- WReO6 (space group P4/mmm), neutral O vacancy (next to 1 Re and 1 W), 32-atom cell: PBE electronic density of states near the Fermi level (within about 0.4 eV) 0.256 states/eV per atom
- Sn2S3Te (space group No. 46), Cl_S center (site 1 of 2), 1 of 12 replaced: PBE substitutional energy -0.77 eV
- rorisite (CaFCl) (space group P4/nmm): r2SCAN CBM effective mass 0.65 m_e
- MgCdS2 (space group No. 156), (11-20) surface, film 8.2 angstroms in thickness: PET-OMAD-S (machine-learned potential) surface energy σ 0.47 J/m²
- AlGaAs2 (space group No. 8), (010) surface, film 6.0 angstroms in thickness: PET-MAD-S 1.6 (machine-learned potential) surface energy σ 0.81 J/m²
- InGaSeTe, sheet: HSE06 (remark: doubtful) ionisation energy 5.29 eV
- CuNaAs (space group No. 194), (11-20) surface, film 8.1 angstroms in thickness: PBE electronic density of states near the Fermi level (within about 0.2 eV) 1.008 states/eV per atom
- Si2CO2 (space group No. 119), two-dimensional crystal, 3 layers thick: PBE+D3(BJ) electron affinity 4.44 eV
- Pt3PdSi4 (space group Pm), Au substituting for Pd, 1 in 4: PBE electronic density of states near the Fermi level (within about 0.4 eV) 0.281 states/eV per atom
- vanadium oxymonochloride (VOCl) (space group No. 59), two-dimensional crystal, thickness 1 layer: rev-vdW-DF2 cleavage energy E_cl 0.22 J/m²
- Zn2Mg2S3Se (space group No. 8), Ga_Zn center (site 2 of 2), doped with 25% gallium, biaxially strained by +1.6% in the ordered crystal's own (10-10) plane: PBEsol unit-cell parameter a 6.841 angstrom, lattice constant b 3.984 angstrom, unit-cell parameter c 13.16 angstrom, average nearest-neighbor distance at the 4-coordinate dopant site 2.454 angstrom, lattice volume change on a per-atom basis 1.996 %
- bcc elemental tantalum, Ta_i^{0} center, 32-atom host supercell, chemical potentials taken from the elemental phases: r2SCAN formation enthalpy 6.85 eV
- α-molybdic anhydride (space group No. 62), two-dimensional crystal, thickness 1 layer: rev-vdW-DF2 electron affinity 7.02 eV; vs experiment: MoO3 (Pnma): electron affinity = 6.4 eV
- TiVCN (space group No. 160), (11-20) surface, film 5.9 angstroms in thickness: PBEsol surface energy σ 3.11 J/m²
- Cd2BeTe3 (space group No. 156), I_Te center (next to 3 Be and 1 Cd), 1 of 12 replaced: PBEsol (remark: doubtful: the moment doesn't fit the electron count, so bands are partly filled on this k-mesh) M_tot per cell 0.779 μ_B, largest on-site spin moment 0.106 μ_B
- Ca3PCl3 perovskite, Ge_P center, 1 of 4 replaced: PBEsol M_tot per cell 0.968 μ_B, largest on-site spin moment 0.587 μ_B